{"formula": "Ta(CH₃)₂(NH₃)Cl₂* decomposition to Ta(CH₃)(NH₃)Cl₂* and CH₃* over the N-terminated (101̄1) facet of epsilon-TaN", "xc": "rev-vdW-DF2", "d(Ta–C) at the transition state for the bond being cleaved [Å]": 3.29, "magnitude of the TS imaginary frequency with the slab atoms held fixed [1/cm]": 142, "net charge on the adsorbate at the saddle point (Bader partitioning) [e]": -0.51, "zero-point energy correction to the forward activation energy [eV]": -0.03}
{"formula": "conversion of Ta(CH₃C(CH₂)CH₃)(CH₃)₃Cl* to Ta(CH₃)₃Cl* plus CH₃C(CH₂)CH₃* on the Al₃Ta(110) slab terminated by aluminum", "xc": "rev-vdW-DF2", "d(Ta–C) at the transition state for the bond being cleaved [Å]": 3.94, "magnitude of the TS imaginary frequency with the slab atoms held fixed [1/cm]": 66, "net charge on the adsorbate at the saddle point (Bader partitioning) [e]": -2.41, "zero-point energy correction to the forward activation energy [eV]": -0.05}